Formula & Space group & System & Method & Remark & Y 3d core-level shift relative to the same site in the perfect crystal [eV] & Y 3d core-level binding energy shift relative to the average over Y sites in the perfect crystal [eV] & Initial-state contribution to the Y 3d core-level shift relative to the same site in the perfect crystal [eV] & Final-state contribution to the Y 3d core-level shift relative to the same site in the perfect crystal [eV] \\
\hline
cubic Y$_{2}$O$_{3}$ & #206 & $\mathrm{Al_{Y}}$-$\mathrm{N_{O}}$ associate, charge -1, on the Y site with 6 O at 2.25 to 2.33 Å, atom: Y with 5 O at 2.16 to 2.44 Å and 1 N at 2.38 Å, 2.4 Å from the defect & r2SCAN ΔSCF & such values missed their lab check, which had only other elements & -0.75 & -0.77 & -0.60 & -0.15 \\